Simulation summary

According to DFT (r2SCAN), Sc2PtAl8 (No. 123) has an average Sc Bader charge of 1.29 e, an average Pt Bader charge of -4.66 e and an average Al Bader charge of 0.26 e.
At the DFT (r2SCAN) level, NbVFe (No. 38) shows an average Nb Bader charge of 0.60 e, an average V Bader charge of 0.19 e and an average Fe Bader charge of -0.79 e.
According to DFT (r2SCAN), YScAu4Zn2 (No. 166) has a first-neighbor distance r(Au–Zn) of 2.75 angstrom, a first-neighbor distance r(Sc–Au) of 2.76 angstrom and a first-neighbor distance r(Y–Au) of 2.97 angstrom.
According to DFT (r2SCAN), ordered Ba0.5Sr1.5NH (No. 8) has an atomic volume of 20.7 Å3/atom.
According to DFT (r2SCAN), Mg5RhAg (No. 123) has a Rh-site V_zz of -0.06 ×10²¹ V/m², an EFG asymmetry parameter η at the Rh site of 0.00, an Ag-site V_zz of 8.26 ×10²¹ V/m² and an EFG asymmetry parameter η at the Ag site of 0.00.
At the DFT (r2SCAN) level, CaYNiS3 (Cmcm) (remark: elastically unstable) shows an elastic tensor component C11 of 135 GPa, an elastic tensor component C12 of 40.1 GPa, an elastic tensor component C13 of 31.3 GPa, an elastic tensor component C22 of 90.8 GPa, an elastic tensor component C23 of 37.4 GPa and an elastic tensor component C33 of 109 GPa.
According to DFT (r2SCAN), Cu3Au3Al2 (No. 71) has a N(E_F) including spin-orbit coupling of 0.29 per eV per atom.
At the DFT (r2SCAN) level, NiRh3 (No. 123) shows a dip position in the reflection spectrum of 400 nm and a R_min at the reflectivity dip of 73 %.
According to DFT (r2SCAN), Au2Ga3Al (P-4m2) has a 5d-projected electron count per Au site in the occupied bands of 9.5, a centroid of the occupied Au 5d PDOS (E_F = 0) of -5.96 eV, a 4s-projected electron count per Ga site in the occupied bands of 1.2, a centroid of the occupied Ga 4s PDOS (E_F = 0) of -6.46 eV, a 4p-projected electron count per Ga site in the occupied bands of 2.1 and a centroid of the occupied Ga 4p PDOS (E_F = 0) of -3.89 eV.
At the DFT (r2SCAN) level, ordered Pt2Ga0.5Al0.5 (No. 63) shows a 5d-projected electron count per Pt site in the occupied bands of 9.0, a centroid of the occupied Pt 5d PDOS (E_F = 0) of -3.70 eV, a 4s-projected electron count per Ga site in the occupied bands of 1.2, a centroid of the occupied Ga 4s PDOS (E_F = 0) of -7.65 eV, a 4p-projected electron count per Ga site in the occupied bands of 2.1 and a centroid of the occupied Ga 4p PDOS (E_F = 0) of -5.08 eV.
According to DFT (r2SCAN), MgZr2Cu2 (No. 127) has a volume dependence of the magnetic moment, ∂ln m/∂ln V of 1.36 and a B of 106 GPa.
According to DFT (r2SCAN), Sc3MgO (No. 47) has an imaginary part of the interband dielectric function at 0.5 eV of 33, an imaginary part of the interband dielectric function at 0.75 eV of 31, an imaginary part of the interband dielectric function at 1 eV of 22, an imaginary part of the interband dielectric function at 1.25 eV of 19, an imaginary part of the interband dielectric function at 1.5 eV of 25 and an imaginary part of the interband dielectric function at 2 eV of 16.
At the r2SCAN+rVV10 level, C12H9ClMnN8 (No. 2) shows a computed band-gap energy of 0.97 eV.
At the DFT (r2SCAN) level, the 99Ru Mössbauer spectrum of Cs2RbRuF6 (Fm-3m) shows a Ru isomer shift δ (vs. Ru metal) of -0.75 mm/s, a signed quadrupole coupling constant (QCC) of Ru of -1.87 mm/s, a Ru-site V_zz of -24.1 ×10²¹ V/m² and an EFG asymmetry parameter η at the Ru site of 0.00.
At the DFT (r2SCAN) level, KCuFeS2 (No. 119) shows a m*_DOS (electrons) of 0.99 m_0, an effective density of states in the conduction band at 300 K of 2.5e+19 cm^-3, an E(next same-spin CB) − E(lowest CB) of 0.27 eV, a hole eff. mass of 5.0 m_0, a density of states effective mass of holes of 5.6 m_0 and a 300 K effective density of valence-band states N_V of 3.3e+20 cm^-3.
At the r2SCAN+rVV10 level, CsNaSbCl6 (No. 149) shows a CBM effective mass of 46.00 m_0.
According to DFT (r2SCAN), La3Pd3In2Sn (No. 38) has a reflectance at a wavelength of 450 nm of 47 %, a reflectance at a wavelength of 550 nm of 52 %, a reflectance at a wavelength of 633 nm of 51 % and a reflectance at a wavelength of 650 nm of 51 %.
According to r2SCAN+U+rVV10 shifted to the HSE06 gap, MnAl2I4Br4 (No. 12) has a principal refractive index at 589 nm (44° from a) of 1.94, an index of refraction for b-polarized light (589 nm) of 2.00 and a principal index of refraction at λ = 589 nm with vibration direction 39° from c of 2.03.
At the r2SCAN+rVV10 shifted to the HSE06 gap level, TlPdInCl6 (No. 149) shows a computed absorption onset energy minus bandgap of 0.11 eV, a direct absorption edge (α = 10 μm⁻¹) of 3.31 eV, an absorption coefficient at 589 nm from direct transitions of 0.00 per μm and a photovoltaic efficiency limit of a 0.5 μm film from direct optical transitions of 8.7 %.
According to hybrid DFT (HSE06), Ac4Al3VO12 (No. 229) has a computed band-gap energy (incl. SOC) of 3.05 eV.
According to r2SCAN shifted to the HSE06 gap + SOC, Pb3Te2I2 (No. 12) has a principal refractive index at 589 nm (30° from a) of 4.18, an index of refraction for b-polarized light (589 nm) of 4.66 and a principal index of refraction at λ = 589 nm with vibration direction 21° from c of 4.51.
At the DFT (r2SCAN) level, SmRu4B4 (No. 142) shows a B NQCC (absolute value) of 0.393 MHz and a position of the highest-frequency peak in the boron NQR spectrum of 0.215 MHz.
At the r2SCAN shifted to the HSE06 gap level, LiH2As3O9 (P21/c) shows a long-wavelength refractive index of 1.65, an ε_∞ of 2.73, a refractive index n (λ = 589 nm) of 1.67, a zero-frequency electronic birefringence Δn(0) of 0.014, a birefringence Δn at 589 nm of 0.016 and an Abbe coefficient of 52.
At the r2SCAN+rVV10 level, CsCuBr3 (No. 20) shows an a-axis hole effective mass of 1.2 m_0, an effective mass of holes in the c direction of 3.9 m_0 and a hole effective mass along b of 4.3 m_0.